DFT results

compound, case, functional, remark, "cleavage energy within the Rh, with the interfacial Rh layer remaining attached [J/m2]"
coincidence interface of Rh(111) with two sheets of graphene, "commensurate 13:16 surface cells, θ = 13.9°, ε(graphene) = -1.6%, -1.6%", r2SCAN, not checked against measurements; an idealized interface; its electronic or magnetic state is unsure, 4.59
the coincidence interface of Rh(111) with TiN(001), "matched at 16:11 surface cells, rotated by 4.3°, TiN strained by 2.4% and -0.8%", r2SCAN, not checked against measurements; an idealized interface, 3.82